formula & space group & functional & remark & result \\
\hline
CdRh$_2$Y$_2$ & P4/mbm & r²SCAN & - & formation energy -0.72 eV per atom \\
shandite-type In$_2$Ni$_3$S$_2$ & - & r²SCAN & - & net magnetic moment 0.00 μB per atom \\
VIn$_2$O$_5$ & Pnma & r²SCAN & the magnetic order is undecided & largest atomic moment 0.77 μB; magnetisation 0.12 T; size of the spin polarisation at Fermi level 100 %; lead of parallel spins over the best other order 4 meV per magnetic atom \\
Ba$_2$PI & R$\bar{3}$m & r2SCAN+rVV10 & - & formation energy -1.71 eV per atom \\